Within ωB97M-V/C-PCM//B3LYP-D4, the aqueous cleavage of the Si-O bond of Si(CH3)(OH)2-OSiH3 (a cluster model of a low-k organosilicate) by H2O2 (keeping its O-O bond) (3 further explicit waters, etchant at 1 mol/L, associative path) (remark: this method missed its lab check; in ωB97M-V/SMD it lies below a neighboring minimum, so is no barrier from that side) is found to have a relative Gibbs free energy of TS1 (Si-O bond forming and 2 H transfers, 25 °C, separated reactants set to zero) of 101.1 kJ/mol and a ΔG of TS2 vs. separated reactants (H transfer, 25 °C) of 99.0 kJ/mol.